Calculated properties

Ga2SiTe [I-42d] / HSE06 hybrid DFT / calculated direct band gap 1.55 eV
CdZnSe2 [P-4m2] / a thermal average over PBEsol's bands (fitted to HSE06's) / HSE06 conductivity effective mass of electrons 0.130 mₑ
orthorhombic TiNi2Cu [Pmmn] / r2SCAN meta-GGA / average volume per atom 11.8 A^3/atom
monoclinic Fe13Co2 [C2/m] / r2SCAN, for the best-conducting or the mean polarisation (remark: above a zero of ε1 at 2.81 eV that is too damped to count) / lowest plasmon energy ħω_p (highest-conductivity or averaged polarization) 7.04 eV
In5As3S3 [Pmm2] / HSE06 hybrid DFT / calculated energy gap 0.97 eV
monoclinic Pt5B2 [C2/m] / r2SCAN meta-GGA / calculated energy gap 0.00 eV
rhombohedral GaAlAsP [R3m] / evGW0 from r2SCAN / Eg^dir (evGW₀) 2.51 eV
orthorhombic RaCaF4 [Cmc21] / r2SCAN+rVV10 / static dielectric constant κ 9.5
Ca2BiF [Cmcm], temperature: 900, bands: hse06, carriers: electrons, doping: 19 / perturbation theory (r2SCAN) / ε∞ used in AMSET 7.8
SrPtZn [Pnma], (100) surface / DFT-LDA / electron work function 2.52 eV
tetragonal SrN2 [I4/mmm] / r2SCAN+rVV10 / largest site-resolved magnetic moment 0.26 μ_B / saturation magnetization 0.00 T / magnitude of the spin polarisation P at the Fermi energy 0.00 % / magnetic energy difference ΔE = E_other − EFM (lowest-energy other order) -60 meV per magnetic atom
monoclinic CdAlSbS [Cc] / DD-RSH-CAM with spin-orbit coupling / calculated energy gap 1.75 eV